Calculated properties

Q: What does PBE0-D3(BJ) on a saddle from the learned potential OrbMol-v2 give for the gas-phase ligand exchange PtH2(CH3)Cp + AlH3 → PtH3Cp + AlH2(CH3) (remark: not checked against measurements; DFT didn't confirm this saddle)?
A: The Eel(TS) − Eel(separated reactants) for singlet step 2 of 2 is -33.5 kJ mol⁻¹.

Task: estimate the PBE0-D3(BJ) on a saddle from the learned potential OrbMol-v2 result for the gas-phase protolysis Rh(C2H4)2(acac) + HI → Rh(C2H4)2I + Hacac (Hacac: acetylacetone (enol), acac: acetylacetonate) (remark: not checked against measurements; DFT didn't confirm this saddle).
Answer: Eel(TS) − ΣE_el(isolated reactants) for the singlet path 3.5 kJ mol⁻¹